{"compound": "In2USnBr8", "space_group": "P-1, No. 2", "method": "r2SCAN+U", "electrons per atom (filled shells, In 5s)": 1.9, "band centre from the valence band top (filled shells, In 5s) [eV]": -2.28, "electrons per atom (filled shells, In 5p)": 0.8, "electrons per atom (filled shells, U 6d)": 2.2, "electrons per atom (filled shells, U 5f)": 2.8, "band centre from the valence band top (filled shells, U 5f) [eV]": -1.30}
{"compound": "Ca2Ag2Ga", "space_group": "C2/m", "method": "DFT-r2SCAN", "resistivity times mean free path along worst axis [×10⁻¹⁶ Ω m²]": 31.2}
{"compound": "Sr2Ir2In3Sn", "space_group": "Cm, No. 8", "method": "DFT-r2SCAN", "field gradient Vzz (Sn) [×10²¹ V/m²]": 14.3, "field gradient's asymmetry (Sn)": 0.23}
{"compound": "Ni15PtGe4", "space_group": "P4/mmm, No. 123", "method": "DFT-r2SCAN", "nearest neighbours (Ni–Ge) [Å]": 2.49, "nearest neighbours (Ni–Ni) [Å]": 2.49, "nearest neighbours (Ni–Pt) [Å]": 2.52}
{"compound": "TlFePuO6", "space_group": "C2/c, No. 15", "method": "r2SCAN+U", "energy above hull [meV/atom]": 156, "density [g/cm³]": 8.32}
{"compound": "LaPdZn4", "space_group": "Pmma, No. 51", "method": "DFT-r2SCAN", "elastic constant (C11) [GPa]": 96.3, "elastic constant (C12) [GPa]": 78.9, "elastic constant (C13) [GPa]": 64.9, "elastic constant (C22) [GPa]": 92.7, "elastic constant (C23) [GPa]": 61.3, "elastic constant (C33) [GPa]": 98.8}
{"compound": "CuMgO2", "space_group": "Cmmm, No. 65", "method": "DFT-HSE06", "sizes of the largest moments within atomic spheres (Cu) [μB]": 0.40}
{"compound": "PtGeSi", "space_group": "P21/c", "method": "DFT-r2SCAN", "interband ε2 (3 eV)": 16, "interband ε2 (5 eV)": 10}
{"compound": "copper(II) hexafluorotitanate", "space_group": "C2/c, No. 15", "method": "r2SCAN+U", "field gradient Vzz (Cu) [×10²¹ V/m²]": 30.1, "field gradient's asymmetry (Cu)": 0.14, "quadrupole coupling size (Cu) [MHz]": 160, "highest NQR line (Cu) [MHz]": 80.4, "field gradient Vzz (Ti) [×10²¹ V/m²]": 3.78, "field gradient's asymmetry (Ti)": 0.33}
{"compound": "Fe3Ni", "space_group": "P2/m, No. 10", "method": "DFT-r2SCAN", "interband ε2 (0.5 eV)": 37, "interband ε2 (0.75 eV)": 25, "interband ε2 (1 eV)": 28, "interband ε2 (1.25 eV)": 22, "interband ε2 (1.5 eV)": 21, "interband ε2 (2 eV)": 18}
{"compound": "Co2FeSe4", "space_group": "Cm", "method": "DFT-r2SCAN", "formation energy [eV/atom]": -0.3}
{"compound": "TlFeSbF6", "space_group": "P1, No. 1", "method": "DFT-HSE06", "sizes of the largest moments within atomic spheres (Fe) [μB]": 3.38}
{"compound": "CaRuRh2Ga4", "space_group": "R-3m, No. 166", "method": "DFT-r2SCAN", "reflectance (450 nm) [%]": 44, "reflectance (550 nm) [%]": 54, "reflectance (633 nm) [%]": 50, "reflectance (650 nm) [%]": 51}
{"compound": "V5CrRu6", "space_group": "Cmmm, No. 65", "method": "DFT-r2SCAN", "states at the Fermi level [per eV per atom]": 0.83}
{"compound": "Sr3CaPd", "space_group": "C2/m, No. 12", "method": "DFT-r2SCAN", "field gradient Vzz (Ca) [×10²¹ V/m²]": -3.85, "field gradient's asymmetry (Ca)": 0.08, "quadrupole coupling size (Ca) [MHz]": 3.80, "highest NQR line (Ca) [MHz]": 0.813, "field gradient Vzz (Pd) [×10²¹ V/m²]": -0.87, "field gradient's asymmetry (Pd)": 0.59}
{"compound": "Cs2NpO2Se2", "space_group": "C2/m, No. 12", "method": "r2SCAN+rVV10", "electron density of states mass [m_e]": 6.4, "effective density of conduction states at 300 K [per cm³]": 4e+20, "distance to the next conduction band of its spin [eV]": 0.10, "hole mass [m_e]": 3.7, "hole density of states mass [m_e]": 6.5, "effective density of valence states at 300 K [per cm³]": 4.1e+20}
{"compound": "C16H18CuN4O12", "space_group": "P-1, No. 2", "method": "r2SCAN+rVV10", "electrons per atom (filled shells, C 2p)": 2.3, "band centre from the valence band top (filled shells, C 2p) [eV]": -6.30, "electrons per atom (filled shells, O 2p)": 4.8, "band centre from the valence band top (filled shells, O 2p) [eV]": -4.25}
{"compound": "Rh2PdAl8", "space_group": "P-1, No. 2", "method": "DFT-r2SCAN", "plasma frequency [eV]": 4.85, "rms Fermi velocity [×10⁵ m/s]": 6.59, "resistivity times mean free path [×10⁻¹⁶ Ω m²]": 14.5, "lowest plasma frequency [eV]": 3.76, "highest plasma frequency [eV]": 5.38, "resistivity times mean free path along best axis [×10⁻¹⁶ Ω m²]": 11.5}
{"compound": "Ra2H2S", "space_group": "P-3m1, No. 164", "method": "DFT-HSE06", "calculated least direct gap [eV]": 3.35, "calculated band gap with spin-orbit coupling [eV]": 3.26, "calculated least direct gap with spin-orbit coupling [eV]": 3.26}
{"compound": "CsKBi2O4", "space_group": "C2", "method": "r2SCAN + SOC", "valence spin splitting [meV]": 0.00, "valence spin splitting coefficient α [eV Å]": 0.06, "conduction spin splitting [meV]": 45}
{"compound": "NiRhPd", "space_group": "I4mm, No. 107", "method": "DFT-r2SCAN", "interband ε2 (3 eV)": 12, "interband ε2 (5 eV)": 5.0}
{"compound": "C10H17NO3S", "space_group": "P-1, No. 2", "method": "DFT-HSE06", "calculated band gap [eV]": 5.2}
{"compound": "Ta3B2P", "space_group": "P6_3/mmc, No. 194", "method": "DFT-r2SCAN", "shear modulus [GPa]": 162, "Young's modulus [GPa]": 397, "Poisson ratio": 0.22, "density [g/cm³]": 12.4, "hydrostatic bulk modulus [GPa]": 239, "universal anisotropy index": 0.38}
{"compound": "AuAsP2O8", "space_group": "C2/m, No. 12", "method": "DFT-r2SCAN", "electrons per atom (filled shells, P 3p)": 1.0, "band centre from the valence band top (filled shells, P 3p) [eV]": -7.04, "electrons per atom (filled shells, O 2p)": 4.9, "band centre from the valence band top (filled shells, O 2p) [eV]": -4.69}